Crystal & Space group & Case & Functional & Remark & Result \\
\hline
CuAgZnGeSe$_4$ & C2 & - & PET-OMat-S (machine-learned potential) & - & average volume per atom 24.1 Å³/atom \\
SrRh$_2$P$_2$ & P3$_2$21 & neutral Rh vacancy (site 1 of 2), 30-atom supercell, elemental reference states & PET-MAD-S 1.6+D3(BJ) (machine-learned potential) & - & formation energy E$_f$ 2.80 eV \\
Sr$_2$AgPdAu$_8$ & P$\bar{6}$m2 & - & DFT (PBEsol) & doubtful & density of electronic states g(E) within roughly 0.4 eV on either side of the Fermi level 0.298 states/eV per atom \\
Ag$_2$CdSiSSe$_3$ & Cm & Sb at the Cd position, site fraction 1/4 & r2SCAN+D4 & doubtful & computed maximum bandgap in the neighbourhood of the Fermi energy 0.481 eV \\
Sn$_2$Si$_6$C$_2$Ge$_5$P & Cm & two solute atoms far from each other & HSE06 hybrid DFT & doubtful: it includes the strain energy of another functional's geometry & binding energy E$_b$ of the defect pair (negative for attraction) 0.354 eV \\
Ag$_3$Hg$_2$In$_3$Te$_2$Se$_6$ & P1 & - & rMS-RPBEl & doubtful: it includes the strain energy of another functional's geometry & ΔE$_{mix}$ vs. P$\bar{4}$ Ag$_3$Hg$_2$In$_3$Te$_8$ and P$\bar{4}$ Ag$_3$Hg$_2$In$_3$Se$_8$ 7.611 meV per atom \\
LaCoNi & P-6m2 & Au substituting for Co, 1 in 8 & r2SCAN meta-GGA & - & lattice parameter a 4.009 Å; lattice parameter c 4.135 Å; doped-site bond distance d$_{avg}$, averaged over the 3 nearest neighbours 2.472 Å; ΔV$_{atom}$/V$_{atom}$ 2.623 % \\
LaAu$_6$Si$_2$ & P4/mmm & Ga at the Si position, site fraction 1/8 & r2SCAN meta-GGA & - & substitutional energy -0.24 eV \\
La$_2$Ni$_3$P$_4$ & P$\bar{4}$m2 & Co at the Ni position (site 3 of 3), site fraction 1/12 & r2SCAN+rVV10 & - & substitutional energy 0.64 eV \\
SrY$_2$Ag$_2$Al$_7$ & C2/m & neutral Sr self-interstitial, 36-atom supercell, elemental reference states & DFT (PBEsol) & - & formation energy E$_f$ 3.98 eV \\
B2 YIn & Pm-3m & neutral In vacancy, 32-atom cell & r2SCAN meta-GGA & - & average outward displacement of the defect's nearest neighbors -0.056 Å; maximum host-atom displacement Δr$_{max}$ 0.074 Å \\
AlAsO4 & P21 & (100) surface, 8.9 Å film & r2SCAN meta-GGA & - & average nearest-neighbor distance ⟨d$_{NN}$⟩ 1.690 Å; vertical distance between the film's topmost and bottommost nuclei 7.968 Å; min. internuclear distance 1.661 Å \\
RhCo$_2$Pt & I$\bar{4}$m2 & - & SevenNet-0 (machine-learned potential) & - & C$_{44}$ 86.81 GPa; ν (Hill average) 0.389; longitudinal sound velocity v$_l$ (polycrystalline) 4.818 km/s; polycrystalline transverse sound velocity 2.058 km/s; Debye temperature Θ$_D$ from the average sound velocity 294.0 K \\
Ti$_3$Mo$_3$Al$_2$ & R32 & W at the Mo position, site fraction 1/12 & r2SCAN meta-GGA & - & lattice parameter a 7.102 Å; lattice parameter c 8.623 Å; doped-site bond distance d$_{avg}$, averaged over the 14 nearest neighbours 2.895 Å; ΔV$_{atom}$/V$_{atom}$ 0.056 % \\
YbNi2Si2 & I4/mmm & neutral Si vacancy, 25-atom cell & DFT (PBEsol) & doubtful: the average over energy may be far from the value at the Fermi level itself, and can even change the other way & density of electronic states g(E) within roughly 0.4 eV on either side of the Fermi level 2.643 states/eV per atom \\
NbV$_5$C$_4$ & P4/m & - & r2SCAN meta-GGA & doubtful & Hill-averaged shear modulus G$_H$ 152.9 GPa; ν (Hill average) 0.275; longitudinal sound velocity v$_l$ (polycrystalline) 8.566 km/s; polycrystalline transverse sound velocity 4.776 km/s; Debye temperature Θ$_D$ from the average sound velocity 739.8 K \\